Computed values

HSE06 hybrid DFT predicts that the Lu_Hf–F_O complex in monoclinic HfO2 (charge +1, spin 1/2, on the O site with 3 Hf at a mean 2.08 Å, about C1 symmetry, nucleus: F with 2 Hf at 2.11 to 2.27 Å and 1 Lu at 2.22 Å, part of the defect, 2.8 Å from the atom with the most spin) has a net spin on the atom (in its Voronoi cell) of 0.001 electrons and a net p spin on the atom (in its PAW sphere) of 0.001 electrons.

HSE06 hybrid DFT predicts that the complex formed by vanadium incorporated on the Si sublattice and Al incorporated on the Si sublattice in 4H-SiC (4H polytype, charge -1, spin 1/2, on the hexagonal site of Si and the quasi-cubic site of Si, about Cs symmetry, nucleus: Si with 4 C at 1.85 to 1.90 Å, 3.11 Å from the atom with the most spin, mean of 2 alike) has a net spin on the atom (in its Voronoi cell) of 0.008 electrons, a net s spin on the atom (in its PAW sphere) of 0.003 electrons and a net p spin on the atom (in its PAW sphere) of 0.004 electrons.